Computed values

r2SCAN+rVV10 run on amorphous SiO2 with 4.1 OH per nm², reaction O-H* + HfCp(OMe)3 → O-Hf(C5H5)(OMe)2* + MeOH (HfCp(OMe)3 = (cyclopentadienyl)trimethoxohafnium) at a full inhibitor layer of (dimethylamino)trimethylsilane (bound by SiMe3(NMe2) + H* → SiC3H9* + C2H7N; 2.8 per nm²), less one molecule per cell,, 1.45 nm² cell (remark: one patch of a glass that a learned potential made; the slab has a lower form) finished: shorter of the two reacting H-O distances at the TS = 1.10 Å, longer forming-or-breaking H-O distance at the TS = 1.34 Å, shorter of the two reacting Hf-O distances at the TS = 2.11 Å, longer forming-or-breaking Hf-O distance at the TS = 2.34 Å